Computed values

amorphous SiO2 with a surface OH concentration of 4.1 × 10¹⁴ cm⁻², etch step (*O)SiF3 + CHF3(g) → *OCHF2 + SiF4(g) (CHF3 breaking the last Si-O back bond; once the site has reacted with 2 HF), reacting Si initially has nearest neighbors F at 1.56, 1.57 and 1.57 Å and O at 1.60 Å and loses its bond to the one at 1.60 Å, 1.45 nm² cell by r2SCAN+rVV10 (remark: this method missed its lab check on barriers; one patch of a glass that a learned potential made; one site of one small amorphous model; the saddle may be that of another motion; the surface is metastable, as it has a lower form) => activation barrier (from the adsorbed state) 2.05 eV, transition-state energy (relative to the separated reactants) 1.68 eV, reverse barrier (from the adsorbed products) 1.86 eV, overall barrier (largest rise from any state to a later one, desorption included) 2.05 eV